solid Zr2(C6H15NSi)2(NMe2)4 (C6H15NSi has SMILES CC[Si]([N-2])(CC)CC) (hypothetical P21/c molecular crystal with 2 formula units in the primitive cell, packing taken from the Ti analog) was studied in rev-vdW-DF2, where its mean bond length ⟨d(Zr–N)⟩ equals 2.070 Å, its ⟨d(Zr–Zr)⟩ for bridged pairs equals 3.089 Å, its shortest intermolecular d(C···H) equals 2.68 Å, its smallest intermolecular H–H separation equals 2.15 Å and its smallest intermolecular C–C separation equals 3.64 Å.